DFT results

Mg3MnO4 (space group Pmmm, No. 47)
functional: r²SCAN
compression modulus: 166 GPa

BeHgCuTe3 (space group Imm2, No. 44)
functional: PET-OMat-S (machine-learned potential)
compression modulus: 46 GPa

TiRhCoZn (space group F-43m)
functional: GGA-PBEsol
compression modulus: 208 GPa

CoNiAl (space group I4mm)
functional: MACE-MPA-0 (machine-learned potential)
compression modulus: 160 GPa